Simulation summary

Q: What does DFT-HSE06 give for wurtzite AlN with Li on 4.17% of the cation sites and V on 4.17% of the cation sites (stress-free, one quasi-random Al44Li2V2N48 cell, single domain) (remark: the same calculation in r2SCAN+rVV10 missed its lab check)?
A: The piezoelectric constant d33 is 6.4 pm/V, the piezoelectric constant d31 is -2.4 pm/V, the piezoelectric constant d15 is -2.3 pm/V and the piezoelectric constant d33,f of a clamped film (along c) is 4.79 pm/V.

Task: estimate the HSE06 ΔSCF on r²SCAN geometries result for F substituting for O next to Ga substituting for In in bixbyite indium oxide (space group Ia-3, #206) (charge +1, on the In site with 6 O at 2.13 to 2.23 Å, atom: F with 3 In at 2.18 to 2.28 Å, 1 Ga at 2.66 Å and 4 O at 2.71 to 2.80 Å, part of the defect) (remark: such values missed their lab check, which had only other elements).
Answer: core-level F 1s binding-energy shift (relative to F on O's site at charge +1) -0.23 eV

Q: What does a collision-limit estimate on r²SCAN-D4//PBE0-D3(BJ) give for the gas-phase reaction Zn(tBu)2 → Zn(tBu) + tBu (remark: not checked against measurements)?
A: The log10 of an upper bound on the high-pressure rate constant in s⁻¹ (200 °C) is -2.1, the log10 of an upper bound on the high-pressure rate constant in s⁻¹ (300 °C) is 1.8 and the log10 of an upper bound on the high-pressure rate constant in s⁻¹ (400 °C) is 4.6.

Q: What does r²SCAN-D4//ωB97X-D3(BJ) give for the gas-phase dissociation AlMe2(SiCl3) → AlMe2 + SiCl3 (remark: not checked against measurements)?
A: The bond dissociation energy at 0 K is 2.93 eV.

Q: What does DFT-r2SCAN give for an O atom (bonded to 2 In and 1 Ga at 1.84 to 2.09 Å) in amorphous oxide with a metal composition of In:Ga:Zn = 1:1:2 (defect-free, quenched sample 1) (remark: such values missed their lab check; a learned potential made the glass)?
A: The quadrupole coupling C_Q of ¹⁷O is 4.92 MHz and the field-gradient asymmetry η is 0.28.

Task: estimate the ωB97M-V//r²SCAN+rVV10 with a CCSD(T) cluster correction result for the etch step (*O)2SiF2 + HF(g) → (*O)SiF3 + *OH (HF breaking the Si-O back bond, with a neighbouring group of the surface as the proton's relay; once the site has reacted with 1 HF) on amorphous SiO2 with 4.1 OH per nm² (at a site where one Si atom starts bonded to F at 1.57, F at 1.58, O at 1.59, O at 1.61 Å, 1.45 nm² cell) (remark: not checked against measurements; one patch of a glass that a learned potential made; one site of one small amorphous model; the surface is metastable, as it has a lower form).
Answer: adsorption energy before reaction (negative if bound) -0.59 eV and reaction energy (from the separated reactants to the product) -0.38 eV

Q: What does dielectric-dependent range-separated hybrid r²SCAN give for substitutional defect C_O in an unsupported BiOCl sheet one monolayer thick (remark: one charge is never the lowest in HSE06 (negative U); such values missed their lab check)?
A: The transition level above valence band (0/-1) is 2.41 eV, the transition level below conduction band (0/-1) is 2.52 eV, the transition level relative to the vacuum level (0/-1) is -6.40 eV, the transition level above valence band (-1/-2) is 2.41 eV, the transition level below conduction band (-1/-2) is 2.52 eV and the transition level relative to the vacuum level (-1/-2) is -6.40 eV.

Task: estimate the rev-vdW-DF2//r²SCAN+rVV10 result for a neutral As atom on Si's site in otherwise bare Si(001)-2×1 surface with a full top layer of Sb atoms (2.36 nm² cell) (remark: r2SCAN+rVV10 missed its lab check; includes a rearrangement of the surface).
Answer: segregation energy from the ninth atomic layer to the third atomic layer (under a dimer row) (negative if favourable) 0.02 eV

Task: estimate the HSE06 ΔSCF on r²SCAN+rVV10 geometries result for a C atom (in C2H5S; bonded to 2 H, C and S) of reacted EtSH (split into C2H5S (on Al) and H (on N)) on bare AlN (10-10) substrate (coverage 1.08 per nm²) (remark: not checked against measurements; other products may be lower).
Answer: core-level C 1s binding-energy shift (relative to C bonded to 2 H, C and S in gaseous EtSH) -1.70 eV

Q: What does RPBE on rescaled PBEsol geometries give for a nickel monoaluminide(320) slab (space group Pm-3m, #221) (unreconstructed, vicinal to (110), lowest-energy edge termination in PBEsol at midway chemical potentials, whose least coordinated atom is Al with 8 neighbours, with 0.5 more Al atoms per period than the crystal and its terraces would have) (remark: not checked against measurements)?
A: The surface energy (chemical potentials midway between the pure elements' limits) is 1.6 J/m².

Q: What does transition-state theory on optB88-vdW//r²SCAN+rVV10 give for the reaction C5HF6O2* + H2O → Hhfac + OH* at a full inhibitor layer of hexafluoroacetylacetone (enol) (bound by Hhfac → C5HO2F6* + ½ H2; 2.5 per nm²) on Ru (0001), bare (1.57 nm² cell, gas at 10 Pa) (remark: r2SCAN+rVV10 missed its lab check on layers' densities and losses; includes a rearrangement of the surface; the loss may only thin the layer)?
A: The log10 of the net rate per site in s⁻¹, ignoring competing reactions (150 °C) is -5.3, the log10 of the net rate per site in s⁻¹, ignoring competing reactions (250 °C) is -2.7, the log10 of the net rate per site in s⁻¹, ignoring competing reactions (350 °C) is -1.0 and the log10 of the net rate per site in s⁻¹, ignoring competing reactions (450 °C) is -0.3.

Q: What does r²SCAN on rescaled PBEsol geometries give for an unsupported 1.27-nm-thick nanosheet with (100) faces, made of cobalt aluminide (space group Pm-3m, #221) (9 atomic layers, both faces Al-terminated) (remark: not checked against measurements)?
A: The excess energy over the bulk crystal (0 K, surplus atoms referred to Al metal) is 0.146 eV/atom and the excess energy per nominal surface area (0 K, surplus atoms referred to Al metal) is 1.32 J/m².